Calculated properties

Al2Ba2O5 [Immm, orthorhombic] by G0W0+BSE => binding energy of the first direct exciton 0.994 eV, refractive index at 589 nm including excitonic effects 1.677
VTa7 [Pmmm, orthorhombic], -0.8% biaxial strain in the (100) plane by r2SCAN => unit cell dimension a 3.300 Å, length of lattice vector b 4.608 Å, unit cell dimension c 9.173 Å, mass density 15.68 g/cm^3, nearest-neighbor distance averaged over all atoms 2.786 Å, minimum distance from V to its nearest neighbors 2.730 Å
CoCa2O2Cl2 [I4/mmm, tetragonal] by r²SCAN+rVV10 => cell volume per atom 16 Å³/atom
NiCoRuV [Pmmm, orthorhombic], on the lattice of VRuCoPt by AM05 => electronic DOS in a window of about ±0.2 eV centered on the Fermi energy 1.043 states/eV per atom, mean Fermi speed 2.543 10⁵ m/s, degree of spin polarisation around EF -14.98 %, largest atomic spin magnetic moment 1.060 μB
AuNb3Ta2 [Cmmm, orthorhombic] by PBEsol => Debye temperature from elastic constants 289.8 K
TiCu2Se2Te [Imm2, orthorhombic], +3% biaxial strain in the (001) plane, other dimensions held by r2SCAN => hole eff. mass (directional harmonic avg.) 0.671 m₀, strain energy Es 15.79 meV per atom, mean in-plane stress (negative in compression) 3.531 GPa
LaPtAlO6 [P312], -2% biaxial strain in the (10-10) plane by BLYP => cell volume per atom 13 Å³/atom
C2HgN2 [I-42d, tetragonal], +1.5% shear strain between [110] and [001] by DSH => computed smallest direct gap 8.715 eV
WCs2Cl4I2 [I4/mmm, tetragonal] by LDA => electronic DOS in a window of about ±0.2 eV centered on the Fermi energy 1.124 states/eV per atom
BiSbTe2Se2 [Cm, monoclinic], at 0.5 GPa by PBEsol+D3(BJ) (remark: doubtful: the gap is so narrow that the bands may be crossed or inverted) => computed band-gap energy 0.0 eV
Sr5Cd [P4/mmm] by SevenNet-0 (machine-learned potential) => C44 9.06 GPa, ν_VRH 0.273, longitudinal sound speed in the polycrystalline material 2.818 km s⁻¹, polycrystalline shear wave velocity 1.575 km s⁻¹, Debye temperature from elastic constants 143.9 K
SeO2 (selenium dioxide) [Pmc21, orthorhombic], +1.5% biaxial strain in the (100) plane, other dimensions held by HSE06+BSE => binding energy of the first direct exciton 1.357 eV, first bright exciton energy EX 4.175 eV, strong optical absorption onset E_onset at 10 μm⁻¹ 4.005 eV, reflectance at 589 nm 12.64 %, RI at 589 nm 2.103; vs lab value: unstrained SeO2 (P42/mbc): refractive index 1.76 (at 589 nm)
Mn5Hg [Cmmm] by PBEsol => lowest zone-center optical phonon frequency (negative if imaginary) 117.3 cm⁻¹
CuPdCa2P2 [P-6m2, hexagonal], +2% biaxial strain in the (0001) plane by r2SCAN => cell volume per atom 20 Å³/atom
ZrCdN2 [P3m1, trigonal], on the lattice of ZnZrN2 by PBEsol => C44 -88.20 GPa
CaTeF6 [C2/m] by r2SCAN (remark: doubtful: two programs disagree under PBEsol) => unit cell dimension a 10.26 Å, unit cell dimension c 5.912 Å, nearest-neighbor distance averaged over all atoms 2.097 Å